CuCdInO3 in P3m1
functional: PET-MAD-S 1.6 (machine-learned potential)
volume per atom: 12.2 A^3/atom

MnAs2O6 in P-31m
functional: revPBE
volume per atom: 11.2 A^3/atom

Ba3Zr2TiO9 in P4/mmm
functional: MACE-MPA-0 (machine-learned potential)
volume per atom: 14.7 A^3/atom

NaLi2Sb in Fm-3m
functional: MACE-MPA-0 (machine-learned potential)
volume per atom: 20.0 A^3/atom